Computed values

InGaZnO₄ (amorphous, low density, 4.75 g/cm³), O atom (bonded to 2 In and 1 Ga; to 3 In and 1 Ga without the defect; 2.97 Å from the defect) at interstitial H (charge -1; as a hydroxyl; nearest metals Ga at 2.4 Å, Zn at 2.5 Å, In at 2.5 Å, Zn at 3.0 Å and In at 3.0 Å) / LAK on r2SCAN geometries (remark: such values missed their lab check; a learned potential made the glass; it may ionize in a larger cell; metals trap two of the electrons, and in HSE06 such forms are almost never as stable as charge +1; the sign means little, as η is near 1) / quadrupole coupling C_Q of ¹⁷O: -4.72 MHz
OH-terminated α-quartz SiO₂(0001) with 9.7 geminal OH groups per nm², ordered monolayer of the aminosilane C16H37NSi (O-H* + R-SiMe2(NMe2) → O-SiMe2R* + HNMe2, R = dodecyl) / BEEF-vdW on rev-vdW-DF2 geometries (remark: not checked against measurements; a small difference, which magnifies errors) / reaction energy per added molecule (on going from 1.95 to 2.44 per nm², negative if favourable): -0.8 eV / reaction energy per added molecule (on going from 2.44 to 3.25 per nm², negative if favourable): 1.0 eV